First-principles data

Compound, Symmetry, Case, Method, Average volume per atom [Å^3/atom]
TiSnTaS₆ (titanium tin tantalum sulfide), P3m1, +1% uniaxial strain parallel to [112̄0], HSE06+D3(BJ), 19.3
CdCu2O3, Cmmm, -, MACE-MPA-0 (machine-learned potential), 12.1
AgPt7, R-3m, -, PBEsol, 15.2
Rb4KNaAs2, P-6m2, -, r2SCAN, 38.4
La-Cu-Sn compound La₃Cu₂Sn₄, C2/m, +1% biaxial strain parallel to (100), HSE06, 26.9
Rb₂PdPtO₄ (rubidium palladium platinum oxide), Amm2, -1.2% biaxial strain parallel to (100), r2SCAN, 21.1
AlGeTaO₆, P4₂nm, -, PBEsol, 10.0
BaBi₂O₄ (barium bismuth oxide), R3̄m, -, MACE-MPA-0+D3(BJ) (machine-learned potential), 20.6